Simulation summary

We ran r²SCAN on ScPaV2O8 (I-4) and found that its electron effective mass for density of states calculations is 8.2 mₑ, its effective density of states for electrons at room temperature is 5.9e+20 per cm³, its energy offset of the next same-spin conduction band is 0.16 eV, its energy distance to the bottom of the conduction band of opposite spin is 0.59 eV, its effective mass of a hole (m*h) is 2.3 mₑ and its mh* (DOS) is 1.6 mₑ.
We ran HSE on Mn2FeGaO6 (P1) and found that its largest magnitude of the magnetisation integrated over one Fe-centred atomic sphere is 3.95 μ_B, its largest magnitude of the magnetisation integrated over one Mn-centred atomic sphere is 3.36 μ_B and its largest magnitude of the magnetisation integrated over one O-centred atomic sphere is 0.13 μ_B.
We ran r²SCAN+rVV10 on Pu₃TlRb₃Se₈ (R3̄m) and found that its degree of spin polarization of the current is -47 %.
We ran r²SCAN on IrRh₂Ba₃O₉ (R3̄m) and found that its d(log moment)/d(log volume) is 0.08 and its bulk modulus is 111 GPa.
When Ag₆Mg₅Ge (Immm) is calculated with r²SCAN, the L* (CIELAB colour) is 87, the a* coordinate in CIELAB color space is 3, the CIE 1976 b* coordinate is -1 and the chroma C* is 3.
We ran r²SCAN+rVV10 shifted to the HSE06 gap on linarite (PbCuSO₆H₂) and found that its refractive index at 589 nm for light polarized at 33° to a is 1.76, its nb(589 nm) is 1.79 and its refractive index (589 nm, 18° from c) is 1.79. In the lab, it shows a refractive index of 1.83 (linarite, at 589 nm, birefringent, single value).
When BiScWO6 (P-31c) is calculated with r²SCAN, the mn* parallel to the (001) plane is 0.87 mₑ and the electron effective mass along the c axis is 0.58 mₑ.
When CuRhCa₄ (C2/c) is calculated with r²SCAN, the C_abs/V of a small sphere in water (400–700 nm) is 37 μm²/μm³ and the C_abs/V of a small sphere in water (700–1350 nm) is 6.4 μm²/μm³.
We ran r²SCAN+rVV10 on K₆OS₂ (P2₁/c) and found that its atomic volume is 29.4 Å3/atom.
We ran r²SCAN on Y₂O₂(CO₃) (yttrium oxycarbonate) (Cmcm) and found that its electron effective mass me* along the a direction is 0.88 mₑ, its me* along b is 0.93 mₑ and its electron effective mass along the c axis is 2.5 mₑ.
We ran r²SCAN on Rh₂CoRb₂S₄ (Fmmm) and found that its theoretical band gap is 0.37 eV.
When SnCuIrHf (F4̄3m) is calculated with r²SCAN shifted to the HSE06 gap, the long-wavelength refractive index is 4.61, the electronic dielectric constant is 21.3, the index of refraction n for 589 nm light is 6.95, the direct-transition absorption onset at α = 1 × 10⁴ cm⁻¹ is 1.43 eV, the theoretical excess of the optical onset over the energy gap is 0.81 eV and the direct-transition absorption onset at α = 10 × 10⁴ cm⁻¹ is 1.80 eV.